DFT results

product-complex minimum on the gas-phase potential energy surface for the protolysis RuF5 + HI → RuF4I + HF, spin-3/2 state by ωB97X-D3(BJ) -> distance between the H and F atoms that become bonded in the reaction 0.94 Å, bond order (Mayer) of the H–F bond formed on going from reactants to products 0.94
SiF2(OH)2 + H2O → SiF(OH)3 + HF TS (protolysis, gas phase), on the singlet potential energy surface by ωB97X-D3(BJ) -> H···F separation in the nascent bond 1.29 Å, Mayer bond order of the incipient H···F bond 0.32
gas-phase protolysis transition state [MoF5···HN(CH3)2]‡ leading to Mo(N(CH3)2)F4 + HF, reaction path with spin multiplicity 2 by ωB97X-D3(BJ) -> H···F separation in the nascent bond 1.01 Å, Mayer bond order of the incipient H···F bond 0.75